Computed values

[DFT (PBEsol)] La2AlGaO6 in R-3 (remark: doubtful: it includes the strain energy of another functional's geometry): enthalpy of mixing ΔH_mix from the R-3c end members LaGaO3 and LaAlO3 = 3.777 meV atom⁻¹